Calculated properties

the oxidative addition reaction CoCl₂ + SiH₂Cl₂ → CoH(SiHCl₂)Cl₂ in the gas phase was studied in ωB97X-D3(BJ) (remark: a species has a lower, rearranged form), where its Hirshfeld charge on the Co in the product equals 0.25 e.